Computed values

Task: estimate the EAM (force field) result for Ti₂W₂Cu₃ [P3m1, No. 156] (remark: without LO-TO splitting).
Answer: highest phonon wavenumber at q = 0 (without LO–TO splitting) 375 cm-1

Q: What does MACE-MPA-0 (machine-learned potential) give for TiV2W [Immm] (remark: without LO-TO splitting)?
A: The highest phonon wavenumber at q = 0 (without LO–TO splitting) is 282 cm-1.